First-principles data

crystal  symmetry  case  method  Ta self-force constant (same in all directions) [eV/Å²]
AlSb  F-43m  Ta_Al, charge q = 0, 2S = 2  r²SCAN  12.3